Computed values

* Sr<sub>2</sub>Au<sub>3</sub>Ga<sub>6</sub> [P31m, no. 157]: LDA electronic DOS in a window of about ±0.4 eV centered on the Fermi energy 0.409 states/eV per atom
* Mg<sub>2</sub>NiAg [P4/mmm, no. 123], neutral Ag<sub>Ni</sub>, 32-site supercell: LDA electronic DOS in a window of about ±0.4 eV centered on the Fermi energy 0.404 states/eV per atom
* HfPt2Pb [P4/mmm]: BEEF-vdW electronic DOS in a window of about ±0.4 eV centered on the Fermi energy 0.673 states/eV per atom
* Cr2Hf2C3 [P-1]: vdW-DF-cx electronic DOS in a window of about ±0.4 eV centered on the Fermi energy 0.568 states/eV per atom
* Ru<sub>5</sub>Pt<sub>7</sub> [Cm, no. 8]: HSE06 electronic DOS in a window of about ±0.4 eV centered on the Fermi energy 0.724 states/eV per atom
* CaAg2In5 [Immm], Li substituting for Ag, 1 in 6: N12 electronic DOS in a window of about ±0.4 eV centered on the Fermi energy 0.342 states/eV per atom
* A15 Mo3Ge [Pm-3n]: LDA electronic DOS in a window of about ±0.4 eV centered on the Fermi energy 0.513 states/eV per atom
* Sc<sub>3</sub>BiN [R-3m, no. 166]: HSE06 electronic DOS in a window of about ±0.4 eV centered on the Fermi energy 0.705 states/eV per atom
* Bi<sub>3</sub>SbAsSe<sub>2</sub> [P-1, no. 2]: OFR2 electronic DOS in a window of about ±0.4 eV centered on the Fermi energy 0.317 states/eV per atom
* CoAuCuSn<sub>3</sub> [P-3m1, no. 164], Pd<sub>Cu</sub>, substituted fraction x = 1/6: HSE06 electronic DOS in a window of about ±0.4 eV centered on the Fermi energy 0.375 states/eV per atom
* Nb2Cr3Al [R-3m]: r²SCAN-L electronic DOS in a window of about ±0.4 eV centered on the Fermi energy 0.651 states/eV per atom
* WMnPd<sub>14</sub> [P4/mmm, no. 123], neutral v<sub>Pd</sub> (site 4 of 5), 32-site supercell: r²SCAN+rVV10 electronic DOS in a window of about ±0.4 eV centered on the Fermi energy 0.920 states/eV per atom, spin polarization around the Fermi energy -1.71 %, total spin moment per cell 8.94 Bohr magnetons, highest spin magnetic moment among all atomic sites 4.202 Bohr magnetons
* Pd<sub>2</sub>AuZn<sub>3</sub> [P4/mmm, no. 123], neutral Pd<sub>Au</sub>, 24-site supercell: r²SCAN-L electronic DOS in a window of about ±0.4 eV centered on the Fermi energy 0.304 states/eV per atom
* HfCo3Al2 [P-3m1], neutral Co vacancy (next to 4 Al and 4 Hf), 36-atom cell: r2SCAN (remark: doubtful) electronic DOS in a window of about ±0.4 eV centered on the Fermi energy 0.387 states/eV per atom, spin polarization around the Fermi energy 34.90 %, total spin moment per cell 4.472 Bohr magnetons, highest spin magnetic moment among all atomic sites 1.086 Bohr magnetons
* BaAgAlH6 [F-43m], Cd substituting for Al, 1 in 4: PBEsol electronic DOS in a window of about ±0.4 eV centered on the Fermi energy 0.088 states/eV per atom
* NbMo<sub>3</sub>SSe<sub>7</sub> [P3m1, no. 156]: HISS electronic DOS in a window of about ±0.4 eV centered on the Fermi energy 0.160 states/eV per atom
* MgSc4C2S [P-6m2], neutral Sc vacancy (6-fold site), 32-atom cell: PBEsol electronic DOS in a window of about ±0.4 eV centered on the Fermi energy 0.400 states/eV per atom
* Sr<sub>2</sub>Pd<sub>4</sub>InAs<sub>3</sub> [C222, no. 21]: MVS electronic DOS in a window of about ±0.4 eV centered on the Fermi energy 0.518 states/eV per atom
* Mo<sub>2</sub>AsP [P-6m2, no. 187]: v2-sregTM electronic DOS in a window of about ±0.4 eV centered on the Fermi energy 0.445 states/eV per atom
* La6NbO12 [R-3], Sr substituting for La, 1 in 12: PBEsol (remark: doubtful: the average over energy may be far from the value at the Fermi level itself, and can even change the other way) electronic DOS in a window of about ±0.4 eV centered on the Fermi energy 0.879 states/eV per atom
* Ti<sub>2</sub>Mo<sub>2</sub>AlC<sub>3</sub> [P3m1, no. 156], N<sub>C</sub> (site 6 of 6), with 16.7% nitrogen: rev-vdW-DF2 electronic DOS in a window of about ±0.4 eV centered on the Fermi energy 0.472 states/eV per atom
* Nb<sub>2</sub>Sn [I4/mmm, no. 139]: HSE06 electronic DOS in a window of about ±0.4 eV centered on the Fermi energy 0.361 states/eV per atom
* La<sub>2</sub>Ni<sub>2</sub>Ga [C2/c, no. 15]: PBEsol electronic DOS in a window of about ±0.4 eV centered on the Fermi energy 0.748 states/eV per atom
* Pb6Se5 [C2/m]: HSE06 electronic DOS in a window of about ±0.4 eV centered on the Fermi energy 0.134 states/eV per atom